Task: estimate the DFT (PBEsol) result for HfTaNi4Si4 [Cmmm].
Answer: bulk modulus 203 GPa

Task: estimate the HSE06 hybrid DFT result for SrCa3Zn2 [P4mm].
Answer: bulk modulus 23 GPa

Task: estimate the PET-OMat-S+D3(BJ) (machine-learned potential) result for MgLuNS [P4/mmm].
Answer: bulk modulus 124 GPa

Q: What does r2SCAN meta-GGA give for ZrRuSi [Pnma]?
A: The bulk modulus is 193 GPa.

Q: What does DFT (PBEsol) give for CaLa2Ga3 [P4/mmm]?
A: The bulk modulus is 51 GPa.

Q: What does DFT (PBEsol) give for NbMo2SiC4 [P3m1]?
A: The bulk modulus is 220 GPa.

Q: What does rVV10 give for HfSnTe4 [P3m1]?
A: The bulk modulus is 28 GPa.

Q: What does DFT (PBEsol) give for ordered Mg0.25Cd0.25Zn0.5Se [R3m]?
A: The bulk modulus is 56 GPa.

Task: estimate the PET-OMat-S (machine-learned potential) result for ordered Hf0.75Zr1.25Al [Cm].
Answer: bulk modulus 90 GPa

Task: estimate the HSE06 hybrid DFT result for RhGe2 [Fm-3m].
Answer: bulk modulus 144 GPa

Task: estimate the PET-OMat-S (machine-learned potential) result for YTi2Mn3 [P4/mmm].
Answer: bulk modulus 77 GPa

Q: What does DFT (PBEsol) give for ZnTlAs3O6 [R3]?
A: The bulk modulus is 24 GPa.

Task: estimate the DFT (PBEsol) result for ordered Mg0.4Cd0.4Hg0.2Te [Imm2].
Answer: bulk modulus 39 GPa

Q: What does optPBE-vdW give for LiSc2TaO6 [R3]?
A: The bulk modulus is 111 GPa.

Task: estimate the DFT (PBEsol) result for LaInZnSn [Pmmm].
Answer: bulk modulus 61 GPa

Q: What does PET-OMAD-S (machine-learned potential) give for HfO2 [P42/nmc]?
A: The bulk modulus is 182 GPa.
Experiment gives HfO2 (PbCl2 type, Pnma) a bulk modulus of 340 GPa.

Task: estimate the MACE-MPA-0 (machine-learned potential) result for AgAlGeO4 [I-4].
Answer: bulk modulus 60 GPa

Q: What does DFT (PBEsol) give for LiSr2NS [P4/mmm]?
A: The bulk modulus is 57 GPa.

Q: What does DFT (PBEsol) give for AgAlSnTe4 [I-4]?
A: The bulk modulus is 28 GPa.

Task: estimate the PET-OMat-S (machine-learned potential) result for HgSc2Se2Te2 [C2].
Answer: bulk modulus 17 GPa

Task: estimate the PET-OMat-S (machine-learned potential) result for HfTaNi6 [P-6m2].
Answer: bulk modulus 206 GPa

Task: estimate the PET-OMat-S (machine-learned potential) result for Ni2PdSn [P4/mmm].
Answer: bulk modulus 158 GPa

Task: estimate the PET-MAD-S 1.6 (machine-learned potential) result for Y2GaSi2 [Immm].
Answer: bulk modulus 70 GPa

Task: estimate the DFT (PBEsol) result for MgLa2SiO6 [R-3].
Answer: bulk modulus 176 GPa